DFT results

r2SCAN+rVV10 run on a shorted capacitor of wurtzite Al0.67Sc0.33N (0001) between Pt(111) electrodes, 8 cation planes thick, ordered alloy with zigzag chains of the rarer cation, fcc Pt strained to fit the film, abrupt single-domain model, with Ga in place of all the outermost cations at its top interface, polarized toward the top interface, planes counted from the interface that the polarization points away from (remark: not checked against measurements) finished: average Bader charge of the cations in cation plane 1 = 2.24 e, average Bader charge of the cations in cation plane 2 = 2.24 e, average Bader charge of the cations in cation plane 3 = 2.24 e, average Bader charge of the cations in cation plane 4 = 2.24 e, average Bader charge of the cations in cation plane 5 = 2.24 e, average Bader charge of the cations in cation plane 6 = 2.24 e
r2SCAN+rVV10 run on wurtzite-type Ga₀.₆₇Sc₀.₃₃N(0001) capacitor with Ir-terminated IrAl(001) electrodes at zero bias, film of 8 cation planes, ordered alloy, rarer cation arranged in zigzag chains, IrAl in the CsCl structure strained in-plane to the film, abrupt interfaces and a single domain, plane 1 at the interface P points away from (remark: not checked against measurements) finished: average Bader charge of the cations in cation plane 1 = 1.69 e, average Bader charge of the cations in cation plane 2 = 1.70 e, average Bader charge of the cations in cation plane 3 = 1.70 e, average Bader charge of the cations in cation plane 4 = 1.70 e, average Bader charge of the cations in cation plane 5 = 1.70 e, average Bader charge of the cations in cation plane 6 = 1.70 e
r2SCAN+rVV10 run on a shorted capacitor of wurtzite Zn0.67Mg0.33O (0001) between Ti(0001) electrodes, 8 cation planes thick, ordered alloy with zigzag chains of the rarer cation, hcp Ti strained to fit the film, single domain, planes counted from the interface that the polarization points away from (remark: not checked against measurements; an electrode reconstructed; an interface reacted) finished: average Bader charge of the cations in cation plane 1 = 0.25 e, average Bader charge of the cations in cation plane 2 = 1.40 e, average Bader charge of the cations in cation plane 3 = 1.41 e, average Bader charge of the cations in cation plane 4 = 1.41 e, average Bader charge of the cations in cation plane 5 = 1.41 e, average Bader charge of the cations in cation plane 6 = 1.40 e
r2SCAN+rVV10 run on ferroelectric o-phase (Pca21) HfO₂ (001) layer between two grounded Ti-terminated TiN (111) contacts, 8 cation planes thick, rock-salt TiN strained to fit the film, abrupt single-domain model, polarization counted from cubic fluorite, with 1/2 O removed and 1/2 F added for each outermost cation at its top interface, polarized toward the top interface, planes counted from the interface that the polarization points away from (remark: not checked against measurements) finished: average Bader charge of the cations in cation plane 1 = 2.17 e, average Bader charge of the cations in cation plane 2 = 2.65 e, average Bader charge of the cations in cation plane 3 = 2.66 e, average Bader charge of the cations in cation plane 4 = 2.66 e, average Bader charge of the cations in cation plane 5 = 2.66 e, average Bader charge of the cations in cation plane 6 = 2.65 e
r2SCAN+rVV10 run on ferroelectric o-phase (Pca21) Hf₀.₅Zr₀.₅O₂ (001) layer between two grounded W (110) contacts, 8 cation planes thick, ordered alloy, bcc W strained to fit the film, abrupt single-domain model, polarization counted from cubic fluorite, polarized from bottom to top, one added O atom between cation planes 5 and 6 from the bottom, one per 79 Å², neutral cell, planes counted from the interface the polarization points away from (remark: not checked against measurements) finished: average Bader charge of the cations in cation plane 1 = 2.46 e, average Bader charge of the cations in cation plane 2 = 2.67 e, average Bader charge of the cations in cation plane 3 = 2.67 e, average Bader charge of the cations in cation plane 4 = 2.67 e, average Bader charge of the cations in cation plane 5 = 2.67 e, average Bader charge of the cations in cation plane 6 = 2.66 e
r2SCAN+rVV10 run on SrRuO₃(001)/wz-GaN(0001)/SrRuO₃(001) heterostructure in short circuit with RuO₂ electrode termination at both interfaces, 8 cation planes thick, cubic perovskite SrRuO3 strained to fit the film, single domain, planes counted from the interface that the polarization points away from (remark: not checked against measurements; an electrode reconstructed; an interface reacted) finished: average Bader charge of the cations in cation plane 1 = 1.64 e, average Bader charge of the cations in cation plane 2 = 1.62 e, average Bader charge of the cations in cation plane 3 = 1.62 e, average Bader charge of the cations in cation plane 4 = 1.62 e, average Bader charge of the cations in cation plane 5 = 1.62 e, average Bader charge of the cations in cation plane 6 = 1.62 e
r2SCAN+rVV10 run on a shorted capacitor of polar (Pca21) ZrO2 (001) between W(110) electrodes, 8 cation planes thick, bcc W strained to fit the film, abrupt single-domain model, polarization counted from cubic fluorite, with 1 O removed for each outermost cation at its top interface, polarized toward the top interface, planes counted from the interface that the polarization points away from (remark: not checked against measurements) finished: average Bader charge of the cations in cation plane 1 = 2.43 e, average Bader charge of the cations in cation plane 2 = 2.68 e, average Bader charge of the cations in cation plane 3 = 2.68 e, average Bader charge of the cations in cation plane 4 = 2.68 e, average Bader charge of the cations in cation plane 5 = 2.68 e, average Bader charge of the cations in cation plane 6 = 2.68 e
r2SCAN+rVV10 run on short-circuited RhAl(110)/ZrO₂(001)/RhAl(110) capacitor with a ferroelectric Pca2_1 film, 8 cation planes thick, CsCl-type RhAl strained to fit the film, abrupt single-domain model, polarization counted from cubic fluorite, polarized from bottom to top, with one O moved from the film's outermost layer into the electrode at the top interface, one per 80 Å², neutral cell, planes counted from the interface that the polarization points away from (remark: not checked against measurements; an electrode reconstructed; the defect may be spread over several sites) finished: average Bader charge of the cations in cation plane 1 = 2.56 e, average Bader charge of the cations in cation plane 2 = 2.68 e, average Bader charge of the cations in cation plane 3 = 2.68 e, average Bader charge of the cations in cation plane 4 = 2.68 e, average Bader charge of the cations in cation plane 5 = 2.68 e, average Bader charge of the cations in cation plane 6 = 2.68 e